r2SCAN meta-GGA gives Br substituting for Se in Cu2GaAlSe4 [I-42m] (1 in 16) (remark: doubtful) a net μ_spin per cell of 0.460 Bohr magnetons and a maximum site-projected spin moment of 0.115 Bohr magnetons.

r2SCAN meta-GGA predicts that zinc substituting for copper (Zn_Cu) in CuAsO4 [I-4] (1/4 substitution) has a net μ_spin per cell of 1 Bohr magnetons and a maximum site-projected spin moment of 0.151 Bohr magnetons.